Computed values

Task: estimate the PET-OMat-S (machine-learned potential) result for monoclinic V2Pd8NiRu (C2/m) ([010] axis strained by +2.4%, remaining dimensions unchanged).
Answer: lowest ω_opt(Γ) (< 0 if imaginary) -73.97 cm⁻¹

Q: What does HSE give for MnFeAl2 (P4/mmm) (remark: doubtful: it relaxed to a cell whose proportions differ from the given one's by over 8%)?
A: The lowest ω_opt(Γ) (< 0 if imaginary) is 147.2 cm⁻¹.

Task: estimate the HISS result for CaAgZnSi2 (I-4m2).
Answer: lowest ω_opt(Γ) (< 0 if imaginary) 96.40 cm⁻¹

Task: estimate the PET-OMat-S (machine-learned potential) result for rhombohedral CsRbHCl (R3m) (-0.8% (0001) biaxial strain).
Answer: lowest ω_opt(Γ) (< 0 if imaginary) 45.41 cm⁻¹

Q: What does r²SCAN+rVV10 give for Sn2TaS3Te3 (P3m1)?
A: The lowest ω_opt(Γ) (< 0 if imaginary) is 15.68 cm⁻¹.

Q: What does MACE-MPA-0 (machine-learned potential) give for tetragonal ordered LiIn0.5Ga0.5Te2 (I-42m)?
A: The lowest ω_opt(Γ) (< 0 if imaginary) is 49.34 cm⁻¹.

Task: estimate the PET-MAD-S 1.6 (machine-learned potential) result for monoclinic MoPAs (C2/m).
Answer: lowest ω_opt(Γ) (< 0 if imaginary) 143.4 cm⁻¹

Q: What does rVV10 give for In2TeSe (Cm) (+3% uniaxial strain along [010]) (remark: doubtful: it relaxed to a cell whose proportions differ from the given one's by over 8%)?
A: The lowest ω_opt(Γ) (< 0 if imaginary) is 46.52 cm⁻¹.

Task: estimate the r²SCAN result for NiAuPb2 (P-3m1) (-3.6% biaxial strain in the (10-10) plane, other dimensions held).
Answer: lowest ω_opt(Γ) (< 0 if imaginary) 86.61 cm⁻¹

Task: estimate the MACE-MPA-0+D3(BJ) (machine-learned potential) result for InGa3P3As (Amm2) (-0.5% uniaxial strain along [001]).
Answer: lowest ω_opt(Γ) (< 0 if imaginary) 63.73 cm⁻¹

Task: estimate the HSE12 result for Sr2PdCuN (P4/mmm).
Answer: lowest ω_opt(Γ) (< 0 if imaginary) 53.64 cm⁻¹

Q: What does HSE06+D3(BJ) give for rhombohedral SiBiTe3 (R-3)?
A: The lowest ω_opt(Γ) (< 0 if imaginary) is 31.81 cm⁻¹.